Task: estimate the HSE06 ΔSCF on r2SCAN+rVV10 geometries result for an O atom (bonded to C, and to Si of the surface) of intact adsorbed acetylacetone (enol) on pristine p(2×2)-reconstructed Si(100) with buckled dimers (areal coverage of 0.85 per square nanometer) (remark: at best metastable, as a reacted form is lower).
Answer: O 1s XPS peak position on a binding-energy scale zeroed at the adsorbate-free surface's vacuum level and calibrated with one measured line 536.87 eV

Task: estimate the r2SCAN ΔSCF on r2SCAN+rVV10 geometries result for an O atom (bonded to W) of intact adsorbed WOCl4 on amorphous Al2O3 with 7.2 OH per nm² (coverage 0.90 per nm²) (remark: its lab check passed, but had no case like this; one small patch, and a learned potential made the glass; the surface is metastable, as it has a lower form; a bond of the surface opens; less sure, as electrons probably drifted into a level that the hole pulls down).
Answer: O 1s XPS peak position on a binding-energy scale zeroed at the adsorbate-free surface's vacuum level and calibrated with one measured line 536.58 eV, EB(O 1s) − EB(substrate O 1s) 0.55 eV and final-state relaxation term in BE(O 1s) − BE(substrate O 1s) -1.21 eV

Task: estimate the HSE06 ΔSCF on r2SCAN+rVV10 geometries result for a surface O atom (bonded to Si; accepting an H bond from N, accepting an H bond from O; level with the adsorbate-free surface's top heavy atom) beside reacted Zr(NEtMe)4 (turned into C12H34N4Zr (with H2 from the slab, on O)) on (101) surface of α-cristobalite SiO2 with a single-silanol density of 4.9 nm⁻² (areal coverage of 0.61 per square nanometer) (remark: its lab check passed, but had no case like this; other products may be lower).
Answer: O 1s XPS peak position on a binding-energy scale zeroed at the adsorbate-free surface's vacuum level and calibrated with one measured line 534.95 eV and EB(O 1s) − EB(substrate O 1s) -3.00 eV

Q: What does HSE06 ΔSCF on r2SCAN+rVV10 geometries give for an O atom (in C6H18HfN3O3; bonded to 2 O) of the adsorbed product of the step O-Hf(NMe2)3* + O3 → O-Hf(NMe2)2(NMeCH2-OOOH)* (earlier: Hf(NMe2)4 binds at O-H and loses NMe2 as HNMe2) on hydroxylated monoclinic HfO2 (-111) facet with 2.3 terminal OH and 2.3 μ-OH groups per nm² (areal coverage of 0.76 per square nanometer) (remark: its lab check passed, but had no case like this; the product may have lower forms; less sure, as electrons probably drifted into a level that the hole pulls down)?
A: The O 1s XPS peak position on a binding-energy scale zeroed at the adsorbate-free surface's vacuum level and calibrated with one measured line is 539.70 eV and the EB(O 1s) − EB(substrate O 1s) is 4.51 eV.

Q: What does PBEsol ΔSCF on r2SCAN geometries give for an O atom (bonded to 3 Ti at 2.08 to 2.16 Å, 1 Al at 2.11 Å and 1 Hf at 2.15 Å; bonded to the added Al; 1.2 Å outside the electrode's outer plane that the polarization points towards) at Al on N's site (in the electrode's outer plane that the polarization points towards) in a stack of orthorhombic Hf0.5Zr0.5O2 between TiN(111) electrodes with 5.6 more O per nm² (remark: atoms' shifts narrowly missed their lab check; one small model of the interface; the oxide has a head-to-head domain wall; includes a wider rearrangement of the stack; atoms move off their sites; the oxide's binding energies are probably too high)?
A: The O 1s CEBE (zero at EF, scale calibrated to one measured line) is 531.90 eV.

Task: estimate the PBEsol ΔSCF on r2SCAN+rVV10 geometries result for an O atom (in ClMoO2; bonded to Mo; accepting an H bond from N) of the adsorbed product of the step N-H* + MoO2Cl2 → N-MoO2Cl* + HCl on (10-10)-oriented GaN whose outermost Ga atoms each carry one NH2 and whose outermost N atoms each carry one H (areal coverage of 1.01 per square nanometer) (remark: its lab check passed, but had no case like this; the product may have lower forms).
Answer: O 1s XPS peak position on a binding-energy scale zeroed at the adsorbate-free surface's vacuum level and calibrated with one measured line 534.36 eV

Task: estimate the r2SCAN ΔSCF on r2SCAN+rVV10 geometries result for an O atom (bonded to C) of intact adsorbed COS on (111) surface of iridium with 25% of its fcc hollows occupied by oxygen in a 2×2 superstructure (areal coverage of 0.98 per square nanometer) (remark: its lab check passed, but had no case like this; at best metastable, as a reacted form is lower).
Answer: oxygen 1s electron binding energy below the Fermi level after calibration against a single experimental peak 530.17 eV

Task: estimate the PBEsol ΔSCF on r2SCAN+rVV10 geometries result for a surface O atom (bonded to 2 In, and to Hf of the adsorbate; 0.3 Å above the adsorbate-free surface's top heavy atom) beside the adsorbed product of the step HfCl4 → HfCl3* + Cl* on clean (111) facet of bixbyite-structured In2O3 (areal coverage of 0.56 per square nanometer) (remark: its lab check passed, but had no case like this; the product may have lower forms).
Answer: O 1s XPS peak position on a binding-energy scale zeroed at the adsorbate-free surface's vacuum level and calibrated with one measured line 535.11 eV and EB(O 1s) − EB(substrate O 1s) 0.01 eV